{"formula": "cubic Y₂O₃", "case": "Co atom occupying an Y lattice site, charge -2, spin 1, on the Y site with 6 O at a mean 2.28 Å, about C1 symmetry, nucleus: Y with 6 O at 2.23 to 2.36 Å, 3.27 Å from the atom with the most spin", "xc": "HSE06", "remark": "hardly checked against measurements for such a metal; the isotropic part lacks core polarization", "smallest-magnitude principal value of the ⁸⁹Y hyperfine tensor [MHz]": 2.91, "yttrium-89 principal hyperfine coupling of intermediate magnitude [MHz]": 3.02, "largest-magnitude principal component of A(⁸⁹Y) [MHz]": 4.20}